First-principles data

Within HSE06, a dangling bond on a Ga atom bonded to three N, with H added, near the interface of Si3N4 on the polar orientations of GaN (0.6 Å deep in GaN, interface 1, Ga-face (0001) GaN/Si3N4) (remark: one site in one model; a lower structure may be missing; a form with H as a separate proton is probably lower; not checked against measurements) is found to have an E_B for H relative to H_i 4.9 Å into GaN (E_F at GaN VBM, E_B > 0 bound) of -2.88 eV.